{"formula": "polar Pca2₁ phase of ZrO2 with 6.25 cat.% In and compensating vacancies on 1.56% of O sites", "case": "clamped to the polar phase's (001) plane at +2% biaxial strain, in its own lowest orientation, one quasi-random Zr30In2O63 cell", "xc": "r²SCAN+rVV10", "In effective coordination number": 6.0, "average bond distance of In to its bonded neighbors [Å]": 2.196, "Zr effective coordination number": 6.5, "average bond distance of Zr to its bonded neighbors [Å]": 2.151, "O effective coordination number": 3.3, "average bond distance of O to its bonded neighbors [Å]": 2.153}